DFT results

formula, space group, functional, result
Rh3Si2, P-3m1, DFT (r2SCAN), lattice constant a 3.966 Å; lattice constant c 5.060 Å
ordered In0.5Al0.5As0.5P0.5, Pmm2, DFT (PBEsol), lattice constant a 4.067 Å; lattice constant b 4.092 Å; lattice constant c 5.766 Å